gaseous AsH(tBu), name: (tert-butyl)hydridoarsenic by ωB97M-V//ωB97X-D3(BJ) → energy change on relaxation and rearrangement of the cation after vertical ionization -0.61 eV, change in anion energy upon geometry optimization from the neutral structure -0.04 eV
splitting of surface-bound SiClF into adsorbed SiCl and one fluorine adatom on the silicon-terminated (111) face of C54-structure TiSi2 precovered with 17.6 extra silicon atoms per square nanometer, slab area 1.36 × 10⁻¹⁴ cm² per cell by harmonic transition-state theory on optB88-vdW//rev-vdW-DF2 (remark: the same calculation in rev-vdW-DF2 missed its lab check on clean surfaces' barriers; the surface itself rearranges; the layer rearranges into a lower form than its reference; an adsorbed state may be short-lived; the layer has a lower arrangement that the search missed; the search may have missed a lower arrangement of the layer) → log10 of the reverse rate coefficient in s⁻¹ per surface site at 300 °C, for unit coverages of the reacting species 4.1
polar orthorhombic (Pca21) HfO2, (111) film, 0% biaxial strain, single domain, axis 1 = long axis, axis 3 ∥ P (fluorite reference) by r²SCAN+rVV10 → e33^clamped-ion 0.62 C m⁻², ionic contribution to the piezoelectric coefficient e33 -2.02 C m⁻², unrelaxed-ion elastic constant C33 455 GPa
the gas-phase reaction HfI4 + Si(NH2)4 → Hf(NHSi(NH2)3)I3 + HI, second reactant: a molecular model of an amino group; surface modeled: silicon nitride by ωB97X-D3(BJ) → H–I internuclear separation for the new bond in the second-listed product 1.61 Å, H-I Mayer BO (bond formed, product 2) 0.99
Br-exchanged Si(111):H (one H per top Si atom) with 7.8 H per nm² converted to Br, periodic surface cell, 1.15 nm² in area by r²SCAN+rVV10 (remark: from a provisional projection) → ICOHP(Br-Si), mean for added Br bonded to 1 Si -6.37 eV, ⟨ICOBI⟩(Br–Si), added Br, CN_Si = 1 0.94
S/Al(110) with 6.7 S atoms nm⁻² adsorbed on the originally clean surface, periodic surface cell, 0.90 nm² in area by r²SCAN+rVV10 (remark: a rebuilt layer, which a real surface needn't reach) → average Bader charge, before surface modification, on surface Al atoms that receive 1 added S -0.02 e, q_Al from Bader analysis, averaged over surface Al with 1 bonded added S, after modification 0.48 e, mean Al–Al back-bond length before modification, for back bonds that stay intact, surface Al bonded to 1 of the added S 2.803 Å, mean bond distance from surface Al carrying 1 added S to its back-bonded Al neighbors, intact bonds, after modification 2.862 Å
non-crystalline Ga2O3, O atom (bonded to 3 Ga at 1.87 to 1.94 Å), defect-free, melt-quenched sample 3 by LAK on r²SCAN geometries (remark: such values missed their lab check; a learned potential made the glass) → ¹⁷O quadrupole coupling constant (C_Q) 6.34 MHz
CsCl-type RuAl(110) roughened by a two-layer-high mound of about one monolayer of its own atoms, 101 Å² surface cell by PBEsol + Boltzmann transport (remark: the same calculation in r2SCAN missed its lab check on pure metals) → 1 - p (0 for a specular surface) 0.814, one surface's contribution to (ρ − ρ_0)d in a thick film, averaged over all current directions 8.84 μΩ cm nm, resistivity size-effect coefficient per surface, Δρ × t, thick-film limit, transport along [001] 5.14 μΩ cm nm, resistivity size-effect coefficient per surface, Δρ × t, thick-film limit, transport along [1-10] 12.56 μΩ cm nm